Calculated properties

Sb diffusion in bulk hcp Ru
functional: GGA-PBEsol
remark: the same calculation in r2SCAN missed its lab check
migration barrier of the pair of substitutional Sb and a vacancy on Ru sites: 2.65 eV